one Sr atom on free-standing monolayer 1H-WS2 with a vacancy of one W and three of its S neighbours (cut from the upper face); rev-vdW-DF2 on r²SCAN+rVV10 geometries (remark: not checked against measurements; leaving the opening costs more); out-of-plane diffusion barrier across the sheet from the top side, from the landing site: 1.91 eV; energy barrier for penetration through the sheet from below, measured from the landing site: 1.98 eV
N on Si's site near the interface of SiO2 on Si(001) (model 2), at a depth of 0.8 Å in amorphous SiO₂ from interface 1; HISS (remark: one site in one model; includes a wider rearrangement of the stack; its rebonding leaves an atom further out short of a bond; its depth differs with its charge; the same calculation in HSE06 missed its lab check); thermodynamic charge-state transition energy (+1/-1) from the top of the silicon valence band: 1.14 eV
reaction NiCp(NO)* → Ni(Cp)* + NO* on Si-terminated NiSi2(111) precovered with 7.8 Cl per nm², periodic surface cell of 1.15 square nanometres; RPBE//rev-vdW-DF2 (remark: an adsorbed state may be short-lived; the surface itself rearranges; the layer rearranges into a higher form than its reference, and a lower one may exist; only an estimate, as no saddle converged; the reactant is unbound in this method, so this means little); E_a from the adsorbed reactant: 2.87 eV
alpha-Al2O3 in R-3c, Hf on Al's site next to La on Al's site, in its lowest form at each charge; DD-r²SCAN (remark: the supercell may bias an open shell's anisotropy; not checked against measurements); dE_f/dε_∥ ((001) biaxial strain, tension positive, charge state -1, E_F = E_VBM): -1094 meV/%; strain derivative of the defect formation energy for uniaxial stress along [100] (tensile strain positive), charge state -1, E_F at the VBM, minimum over defect orientations: -431 meV/%; upper limit over orientations of the formation energy vs. tensile strain slope, uniaxial stress along [100], charge -1, Fermi energy at the valence band edge: -363 meV/%
monolayer ZrS2 on a polar monolayer of α-In2Se3-type Ga2Se3, 1×1 on 1×1 cells, the polar layer strained to fit, the polar layer's dipole towards ZrS2, which lies on its fourfold side; r²SCAN+rVV10 (remark: not checked against measurements; rough, as the gap is nearly or fully closed); electrostatic potential offset of the upper vacuum from the lower vacuum: 0.832 V
gaseous CF3NF2, name: pentafluoromethylamine; binary-encounter-Bethe (BEB) theory on G0W0 levels//ωB97X-D3(BJ) (remark: not checked against measurements); incident electron energy at maximum ionization cross section: 120 eV
amorphous Ga-Zn-O with Ga:Zn = 1:5, O atom (bonded to 2 Ga and 2 Zn at 1.87 to 2.21 Å), quenched, defect-free, sample ID 6; r2SCAN meta-GGA (remark: such values missed their lab check; a learned potential made the glass); NQCC C_Q for ¹⁷O: -1.91 MHz; quadrupole asymmetry parameter η: 0.19
Cu(hfac)(cod) adsorbed on Al/Cu-terminated η2-CuAl(001) (axes b < c < a), cod: 1,5-cyclooctadiene, hfac: hexafluoroacetylacetonate; optB88-vdW//rev-vdW-DF2 (remark: the same calculation in rev-vdW-DF2 missed its lab check on binding energies; an adsorbed state has a lower form, perhaps behind a barrier; some starts fell apart, so it may be short-lived); G_ads (harmonic), 10 Pa, 200 °C: -2.08 eV; G_ads (harmonic), 10 Pa, 300 °C: -1.76 eV; G_ads (harmonic), 10 Pa, 400 °C: -1.44 eV
the third transition state in the aqueous cleavage of the Si-N bond of Si(OSiH3)(NH2)2-NHSiH3 (a cluster model of silicon oxynitride) by HO2⁻ (keeping its O-O bond), 3 further explicit waters, etchant at 1 mol/L, associative path; at this point: Si-N breaks; ωB97M-V/SMD//B3LYP-D4; WBI of the Si–N bond to the leaving group: 0.18; IAO charge on the central Si atom: 1.77 e; leaving-nitrogen IAO charge: -1.01 e
Zr₄Al₃ in P6/mmm, Al randomly substituted for Zr, defect-to-lattice-site ratio 6.2:100, corresponding to 11% of the zirconium positions; DFT (PBEsol); typical nearest-neighbor distance d(Al–Al): 2.66 Å; typical nearest-neighbor distance from Al to Zr: 2.99 Å; typical nearest-neighbor distance d(Zr–Zr): 2.84 Å
bixbyite In2O3 in Ia-3, Al on In's site next to Al on In's site, charge +1, spin 1/2, on the In site with 6 O at a mean 2.18 Å and the In site with 6 O at a mean 2.19 Å, about C1 symmetry, nucleus: Al with 5 O at 1.84 to 1.95 Å, part of the defect, 2.85 Å from the atom with the most spin; HSE06 hybrid DFT; ²⁷Al nuclear quadrupole coupling constant (NQCC): 6.38 MHz; η: 0.14; Voronoi atomic spin population ρ: -0.001 electrons; atomic p spin population ρ_p (PAW sphere): -0.001 electrons
V_O in a-Ga-Sn-O (Ga:Sn = 1:1), average over sites, Fermi energy at the conduction band bottom, with respect to ½O₂; HSE06 (relaxed in HSE06) (remark: a learned potential made the glass; not checked against measurements; some of its traps are shallow in r2SCAN, and may ionise in a larger cell; at some sites another trap is over 1 eV lower); defect formation energy E^f[X^q] for q = 0: 3.17 eV